DFT results

DFT-PBEsol gives Rb$_{2}$PdO$_{2}$ (space group No. 71) a strongest infrared line of 449 cm⁻¹, a strength of the strongest infrared line of 1287 km/mol per formula unit, a strength per volume of all the infrared lines of 21.68 km/mol per Å³, a share of the strongest infrared line in the strength of all of 68 % and a highest vibration at Γ, without the longitudinal shift of 503 cm⁻¹.

DFT-r2SCAN predicts that NaLiUO$_{4}$ (space group No. 62) (remark: with a line 99% as strong at 373 cm⁻¹) has a strongest infrared line of 417 cm⁻¹.